formula & case & functional & stretched Si-Cl bond length in the TS geometry (bond breaking) [Å] & absolute value of the transition-state imaginary frequency, frozen slab [1/cm] & q_Bader(ads) at the TS [e] & E_ZPE(TS) − E_ZPE(IS) [eV] \\
\hline
SiH3Cl* → SiH3* + Cl* on the Si-terminated CoSi2(111) surface with 1.8 PF3/nm² preadsorbed & 1.12 nm² cell & rev-vdW-DF2 & 2.31 & 202 & -0.18 & -0.03 \\